{"compound": "gaseous OsMe", "system": "name: methylosmium", "method": "B2GP-PLYP-D3(BJ)//ωB97X-D3(BJ)", "remark": "not checked against measurements", "ionisation energy (vertical) [eV]": 7.79, "IP_ad [eV]": 7.83}
{"compound": "α-quartz SiO2(0001) with a geminal silanol density of 9.7 nm⁻²", "system": "etch step (*O)2SiCl2 + HF(g) → (*O)SiCl2F + *OH (HF breaking the Si-O back bond), periodic slab with a lateral area of 1.44 nm²", "method": "transition-state theory on rev-vdW-DF2//r²SCAN+rVV10", "remark": "r2SCAN+rVV10 missed its lab check on barriers", "log10 of the reaction rate per free site in s⁻¹ from the gas phase at 1 Torr and 25 °C": -15.0, "log10 of the reaction rate per free site in s⁻¹ from the gas phase at 1 Torr and 250 °C": -7.6, "log10 of the reaction rate per free site in s⁻¹ from the gas phase at 1 Torr and 600 °C": -3.6, "common logarithm of the rate coefficient in s⁻¹ for crossing the barrier from the adsorbed state at 25 °C": -11.6, "common logarithm of the rate coefficient in s⁻¹ for crossing the barrier from the adsorbed state at 250 °C": -1.3, "common logarithm of the rate coefficient in s⁻¹ for crossing the barrier from the adsorbed state at 600 °C": 4.1}